| formula | space group | system | functional | remark | result |
|---|---|---|---|---|---|
| rhombohedral AsMn₂SbO₆ | R3m, rhombohedral | +3% (0001) biaxial strain | GGA-PBE | doubtful | energy relative to the unstrained cell 15.71 meV/atom |
| 2H-SnS₂ | - | applied [11̄00]–[0001] shear of +3.6% | LDA | - | energy relative to the unstrained cell 0.944 meV/atom; shear stress 0.362 GPa |
| tetragonal Ba₂NbTiO₆ (barium niobium titanium oxide) | P4/mmm, tetragonal | applied [100]–[001] shear of +4.5% | PET-OMat-S (machine-learned potential) | - | energy relative to the unstrained cell 8.169 meV/atom; shear stress 4.257 GPa |
| hexagonal intermetallic Zr₅CuSn₃ | P6₃/mcm, hexagonal | -2% [112̄0] uniaxial strain | PET-OMAD-S (machine-learned potential) | - | energy relative to the unstrained cell 4.506 meV/atom; uniaxial stress, positive in tension -3.596 GPa |
| TiO2(B) | C2/m | +0.8% biaxial strain in the (001) plane | GFN1-xTB (tight binding) | - | energy relative to the unstrained cell 1.203 meV/atom; mean in-plane stress, positive in tension 2.265 GPa |
| zinc-blende AlN | - | -2% [001] uniaxial strain | CHGNet 0.3.0+D3(BJ) (machine-learned potential) | - | energy relative to the unstrained cell 1.207 meV/atom; uniaxial stress, positive in tension -1.561 GPa |
| trigonal ordered Cd₀.₅Hg₀.₅S₀.₅Te₀.₅ | P3m1, trigonal | +1.2% [0001] uniaxial strain | MACE-MPA-0 (machine-learned potential) | - | energy relative to the unstrained cell 0.694 meV/atom; uniaxial stress, positive in tension 0.584 GPa |
| trigonal ordered ZnS₀.₅Se₀.₅ | P3m1, trigonal | under biaxial strain of +2% in the (0001) plane, other dimensions fixed | Stillinger-Weber (force field) | - | energy relative to the unstrained cell 9.295 meV/atom; mean in-plane stress, positive in tension 3.413 GPa |